Computed values

## the reaction SiH3Cl* → SiH2Cl* + H* on Ni/Si-terminated NiSi(111) precovered with 2.6 PF3 per nm², 1.16 nm² cell
rev-vdW-DF2 results
remark: not checked against measurements; an adsorbed state may be short-lived
reaction energy (each species adsorbed separately): -1.40 eV

## amorphous-phase Si₂N₂O, reaction Si-N + CH3OH → Si-OCH3 + H-N of one molecule with one Si-N bond, one 1.73 Å bond picked for low TS energy and forming Si–N–Si angles of 93° and 156°, with 1 O and 3 N on the attacked Si and 3 Si on the leaving N
PBE0-D3(BJ) on r2SCAN+rVV10 geometries results
remark: a learned potential made the glass; the attacked bond doesn't fully break
theoretical gap of the cell at Γ (in the product): 5.08 eV

## Cr segregated to the coincidence interface between Mo(001) and TiN(001), lowest-energy site, one solute atom per 0.79 nm², 8:9 surface unit cell match, twist angle 45°, TiN strain -0.7% and -0.7%
DFT-r2SCAN results
remark: an idealized interface, with no sites tried inside the TiN
shortest Cr-Ti distance from the solute: 2.49 Å
shortest Cr-Mo distance from the solute: 2.55 Å
Bader charge of the Cr solute: -0.09 e
Hirshfeld magnetic moment of the Cr solute: 1.82 μB
Voronoi volume of the Cr solute: 14.5 Å³

## As vacancy with added S near the interface of Al₂O₃ on cation-terminated In₀.₅Ga₀.₅As(001), 2.0 Å inside In₀.₅Ga₀.₅As from interface 1, the cation-terminated top In₀.₅Ga₀.₅As (001) surface capped by Al₂O₃
HISS results
remark: one site in one model; includes a wider rearrangement of the stack; not checked against measurements
passivation reaction energy (negative if exothermic) exchanging atoms with orthorhombic S8 (Fermi level at mid-gap of In0.5Ga0.5As): -2.57 eV
passivation reaction energy (negative if exothermic) from H2S, releasing H2 (Fermi level at mid-gap of In0.5Ga0.5As): -2.07 eV

## pyridine adsorbed on bare amorphous Al2O3, adsorbed without dissociation, 0.90/nm²
ωB97M-V//r2SCAN+rVV10 results
remark: not checked against measurements; one small patch, and a learned potential made the glass; a bond of the surface opens
adsorption energy (negative if bound): -1.83 eV

## clean germanium (111) surface with a 2×2 array of adatoms, reaction PH2C(CH3)3(g) → PH2* + C(CH3)3* (dissociative adsorption; PH2 goes to the Ge rest atom and C(CH3)3 to the Ge adatom) at an adatom and the nearest rest atom (bare Ge and bare Ge), surface cell area 1.66 nm²
RPBE//r2SCAN+rVV10 results
remark: r2SCAN+rVV10 missed its lab check on barriers
activation barrier (from the adsorbed state): 1.27 eV
transition-state energy (relative to the separated reactants): 1.46 eV
overall barrier (largest rise from any state to a later one): 1.46 eV

## N vacancy with added OH near the interface of Al2O3 on GaN(0001), depth 1.5 Å in the GaN, Ga-polar (0001) face against Al₂O₃, interface 1
DFT-HSE06 results
remark: one site in one model; the defect moves or rebonds away from this site; includes a wider rearrangement of the stack; the passivant doesn't stay bonded at the defect; not checked against measurements
passivation reaction energy (negative if exothermic) exchanging atoms with O2 molecules and H2 molecules (Fermi level at mid-gap of GaN): -2.98 eV
passivation reaction energy (negative if exothermic) from H2O, releasing 1/2 H2 (Fermi level at mid-gap of GaN): -0.36 eV

## interstitial O atom in the vicinity of the a-Al₂O₃/a-SiO₂ interface, at a depth of 0.1 Å in amorphous SiO₂ from interface 2, bonded to 1 Al + 1 O for q = +1 and to 3 Al for q = -2
DFT-HSE06 results
remark: one site in one model; not converged with the cell's size; this method missed its lab check
effective correlation energy U (charge 0): 0.45 eV